crystal & space group & system & theory & result \\
\hline
RhSbSe & P2₁3 & - & r²SCAN+rVV10 & net moment 0.0 μB per atom \\
LiNi₇Mo₈O₃₂ & C2 & element: Li & DFT (r2SCAN) & binding energy of the loosest Li atom 5.06 eV; voltage for the loosest Li atom 5.06 V; volume that the loosest Li atom takes up 2.7 Å³; change of the cell's net moment with one Li atom removed -1 μB \\
MgIn₂SiN₄ & Pmn2₁ & - & hybrid DFT (HSE06) & volume 13 Å³ per atom \\
NaLi5Mg2V8B18F2 & P3m1 & - & DFT (r2SCAN) & volume 10 Å³ per atom \\